crystal & symmetry & system & method & remark & change in unrelaxed cleavage energy per Si atom with respect to the pristine crystal [eV] & rigid-block cohesive strength estimated at the separation of maximum traction in r2SCAN [GPa] & estimated change in peak cohesive stress (σ$_{max}$ − σ$_{max}$,pure)/σ$_{max}$,pure at the r2SCAN peak-traction opening [%] \\
\hline
TaN & P-6m2 & cleavage through a sheet of Si on Ta sites in the (10-10) plane, WC-type structure, 2.95 Si per nm² or 1 per 4 primitive cells of the plane, neutral cell, cut between atomic planes 1.70 Å apart, with N outermost on one side and Ta on the other & r²SCAN+rVV10 on r²SCAN geometries & not checked against measurements; r2SCAN probably overstates the clean faces' magnetism & -3.71 & 46.7 & -28.1 \\